At the TASK level, nitrogen vacancy (V_N) in the vicinity of the Al2O3/Al0.25Ga0.75N(0001) interface (6.1 Å into the Al0.25Ga0.75N from interface 2 (N-face (000-1) Al0.25Ga0.75N against Al2O3), site bonded to 1 Al + 3 Ga) (remark: one site in one model; shallow levels aren't counted) shows a most stable defect charge state with the Fermi energy at the valence-band maximum of Al0.25Ga0.75N of 3 e and a lowest-energy charge state with the Fermi level at the Al0.25Ga0.75N CBM of -1 e.
At the TASK level, an N dangling bond (backed by two Al and one Ga) near the interface of Si3N4 on the polar faces of Al0.25Ga0.75N (1.0 Å into the Al0.25Ga0.75N from interface 2, the N face, (000-1), of Al0.25Ga0.75N against Si3N4) (remark: one site in one model; shallow levels aren't counted) shows a most stable defect charge state with the Fermi energy at the valence-band maximum of Al0.25Ga0.75N of 0.00 e and a lowest-energy charge state with the Fermi level at the Al0.25Ga0.75N CBM of -1 e.